Computed values

At the DFT-PBEsol level, Co₃Al₂Ge [#65] (on the lattice of Co3Ga2Ge) shows a density of states N(E) averaged over approximately EF ± 0.2 eV of 0.447 states/eV per atom, a degree of spin polarisation around EF of 49.35 % and a maximum atom-resolved spin moment of 0.491 μB. According to r²SCAN+SOC, WSi [P4/nmm] (-1% uniaxial strain along [100]) has a density of states N(E) averaged over approximately EF ± 0.2 eV of 0.212 states/eV per atom, a mean Fermi velocity ⟨vF⟩ of 4.790 10⁵ m/s, a strain-induced change in total energy of 1.314 meV/atom and a σ (uniaxial, tension positive) of -3.153 GPa. According to mBEEF, HfZrN2 [Pmma] has a density of states N(E) averaged over approximately EF ± 0.2 eV of 0.264 states/eV per atom. According to PBEsol+D3(BJ), Zn2PbO4 [Cmmm] has a density of states N(E) averaged over approximately EF ± 0.2 eV of 0.090 states/eV per atom. According to DFT-PBEsol, Ag₂AuIn [#123] has a density of states N(E) averaged over approximately EF ± 0.2 eV of 0.290 states/eV per atom, a mean Fermi velocity ⟨vF⟩ of 12.02 10⁵ m/s, a Hill-averaged shear modulus GH of 25.81 GPa, an aggregate Young's modulus Y (VRH) of 72.06 GPa, a c11 of 137.0 GPa and a c12 of 119.3 GPa. At the DFT-PBEsol level, ScPtCu₂ [#123] (at 10 GPa) shows a density of states N(E) averaged over approximately EF ± 0.2 eV of 0.630 states/eV per atom and a mean Fermi velocity ⟨vF⟩ of 4.000 10⁵ m/s. According to BLYP, YIr2Al3 [P6/mmm] has a density of states N(E) averaged over approximately EF ± 0.2 eV of 0.556 states/eV per atom. At the optB88-vdW level, Mn₂FeSn [#216] shows a density of states N(E) averaged over approximately EF ± 0.2 eV of 1.302 states/eV per atom, a mean Fermi velocity ⟨vF⟩ of 1.824 10⁵ m/s, a degree of spin polarisation around EF of -27.03 % and a maximum atom-resolved spin moment of 2.839 μB. At the WC level, Zn3Ge [Pm-3m] shows a density of states N(E) averaged over approximately EF ± 0.2 eV of 0.359 states/eV per atom. According to DFT-HSE06, Mo₂IrCuAl₂ [#22] has a density of states N(E) averaged over approximately EF ± 0.2 eV of 0.294 states/eV per atom. At the r²SCAN+D3(BJ) level, Y₃Hg₂Ga [#123] (on the lattice of Y3Au2Ga) shows a density of states N(E) averaged over approximately EF ± 0.2 eV of 0.734 states/eV per atom. At the MS0 level, CsCl-type CoSi [Pm-3m] (-0.5% uniaxial strain along [001]) shows a density of states N(E) averaged over approximately EF ± 0.2 eV of 0.125 states/eV per atom, a degree of spin polarisation around EF of 42.69 %, a maximum atom-resolved spin moment of 0.964 μB, a strain-induced change in total energy of 0.178 meV/atom and a σ (uniaxial, tension positive) of -1.194 GPa.